First-principles data

r2SCAN+U+rVV10 gives K$_{2}$NiCl$_{6}$ (space group Fm-3m, #225) a formation energy from the elements of -1.31 eV/atom.
r2SCAN+rVV10 predicts that MnC6O2N6H8 (space group C2/m) has a formation energy from the elements of -0.18 eV/atom.
r²SCAN gives Li$_{3}$Y$_{3}$HfSe$_{8}$ (space group R-3m, #166) a formation energy from the elements of -1.88 eV/atom.
r²SCAN gives Sr$_{2}$Au$_{3}$Al$_{4}$Ge (space group P-4m2, #115) a formation energy from the elements of -0.63 eV/atom.
r2SCAN+rVV10 gives Tl$_{6}$MgBr$_{8}$ (space group Fm-3m, #225) a formation energy from the elements of -1.05 eV/atom.
r²SCAN gives SrPd3Rh4O12 (space group Im-3) a formation energy from the elements of -1.05 eV/atom.
r²SCAN predicts that Sc4AuZn3 (space group P4/mmm) has a formation energy from the elements of -0.53 eV/atom.
r²SCAN gives BaSrAl (space group I4mm, #107) a formation energy from the elements of -0.10 eV/atom.